In$_{3}$SbS$_{3}$ (R3c, #161) by PET-OMAD-S (machine-learned potential) -> compression modulus 45 GPa
ZrMoRu$_{2}$N$_{2}$ (P4mm, #99) by LDA -> V/N 12.3 A^3/atom
ordered GeSe$_{0.75}$S$_{0.25}$ (Cmc2$_{1}$, #36) by LDA -> m$_{e}$* 0.17 mₑ
MnFeGa$_{2}$ (P4/mmm, #123) by PET-OMat-S (machine-learned potential) -> compression modulus 99 GPa
VSnSe4 (P-3m1), spins alternating (0001) planes by PBE+D3(BJ) -> net magnetic moment μ 0.00 μ_B/atom
ScAgSTe (Pmm2, #25) by PET-OMAD-S (machine-learned potential) (remark: without LO-TO splitting) -> highest phonon wavenumber at q = 0 (without LO–TO splitting) 310 cm-1
HfTaC$_{2}$ (P4/mmm, #123), at 10 gigapascals by PBE -> a-axis lattice constant 3.190 Å, lattice parameter c 4.491 Å, density ρ 13.94 g cm⁻³, mean nearest-neighbour distance 2.245 Å, min. Ta–1NN distance 2.245 Å, maximum first-shell Ta–neighbour separation r$_{max}$ 2.255 Å [observed: Ta0.5Hf0.5C (alloy, rock salt, Fm-3m) at ambient pressure: density 13.6 g/cm³ (X-ray diffraction)]
ordered W$_{0.75}$Mo$_{0.25}$Se$_{2}$ (P$\bar{6}$m2, #187), -3% biaxial strain parallel to (0001) by HSE06@PBE -> computed bandgap energy 1.29 eV
CoBi$_{2}$MnO$_{6}$ (C2/c, #15) by PBE+U -> V/N 12.3 A^3/atom
MnFePdNi$_{5}$ (P4/mmm, #123), under biaxial strain of -2.25% in the (001) plane, other dimensions fixed by PBEsol -> mean nearest-neighbour distance 2.460 Å, min. Mn–1NN distance 2.455 Å, maximum first-shell Mn–neighbour separation r$_{max}$ 2.473 Å
Hf2Ag (Cmmm) by PBE -> E$_{form}$ 0.10 eV per atom
Ga3AlO6 (Cm), -1.6% biaxial strain in the (001) plane by GFN1-xTB (tight binding) -> V/N 10.9 A^3/atom